DFT results

Q: What does DFT-PBE give for a neutral Si interstitial in HfZr3Si4S4 (I4mm) (24-atom cell)?
A: The theoretical energy gap between occupied and unoccupied states is 0.000 eV.

Task: estimate the GFN1-xTB (tight binding) result for a neutral Ge vacancy in GeSi2 (Imm2) (30-atom cell).
Answer: theoretical energy gap between occupied and unoccupied states 0.000 eV

Task: estimate the DFT-HSE06 result for substitutional Cl on the O site (ClO) (4-fold site) in SrPbTi2O6 (P4mm, tetragonal) (Cl doping level: 16.7%).
Answer: theoretical energy gap between occupied and unoccupied states 1.573 eV, M_tot per cell 1 Bohr magnetons and maximum local spin moment 0.842 Bohr magnetons

Task: estimate the DFT (LDA) result for a neutral Te antisite on the Ge site (TeGe) (site 3 of 4) in SnGe4SeTe4 (Cm, monoclinic) (30 atoms per supercell).
Answer: theoretical energy gap between occupied and unoccupied states 0.000 eV

Q: What does DFT-PBE give for substitutional S on the As site (SAs) (site 2 of 3) in Ga2Al2As3Bi (Pm, monoclinic) (1 out of 12)?
A: The theoretical energy gap between occupied and unoccupied states is 0.000 eV.

Q: What does DFT-HSE06 give for substitutional Bi on the Se site (BiSe) in Cd2SSe (P3m1, trigonal) (1 out of 9) (remark: doubtful: the step to a band edge, which was taken from another method's bands, may not hold here)?
A: The theoretical energy gap between occupied and unoccupied states is 0.380 eV.

Q: What does AM05 give for zinc germanium nitride (ZnGeN2) (R3m, rhombohedral)?
A: The theoretical energy gap between occupied and unoccupied states is 0.000 eV.

Q: What does DFT (LDA) give for substitutional Sn on the Sb site (SnSb) in In2AlAs2Sb (P3m1, trigonal) (ε_biaxial = -1.6%, strain plane (0001) in the ordered-cell basis, doping level 1/4)?
A: The theoretical energy gap between occupied and unoccupied states is 0.000 eV.

Task: estimate the r2SCAN+rVV10 result for SnGe3 (Pmn21, orthorhombic).
Answer: theoretical energy gap between occupied and unoccupied states 0.000 eV

Task: estimate the PBE+D3(BJ) result for Si substituting for In in zinc-blende InSb (F-43m) (1 in 16).
Answer: theoretical energy gap between occupied and unoccupied states 0.000 eV

Q: What does PBE0 give for the neutral Sn vacancy (VSn) in zinc-blende tin carbide (F-43m, cubic) (32 atoms per supercell)?
A: The theoretical energy gap between occupied and unoccupied states is 0.000 eV, the M_tot per cell is 2 Bohr magnetons and the maximum local spin moment is 0.280 Bohr magnetons.

Task: estimate the DFT (LDA) result for substitutional Pb on the Al site (PbAl) in aluminium phosphide (AlP) (I-4m2, tetragonal) (25% Pb doping, -0.8% biaxial strain in the (001) plane).
Answer: theoretical energy gap between occupied and unoccupied states 0.000 eV